Simulation summary

At the optB86b-vdW level, SbTe in P-3m1 shows a magnetic moment of 0.00 μB/atom.
At the Meep, on r2SCAN level, ReRuOsB6 in #31 shows a wire-grid extinction ratio at 248 nm of 40.3 dB and a wire-grid transmittance at 248 nm of 40 %.
According to r²SCAN, Ba3ScGe in #129 has a bulk modulus of 15 GPa.
According to r²SCAN, Cu2CdSiSe2S2 in #5 has a volume of 20.6 Å³/atom.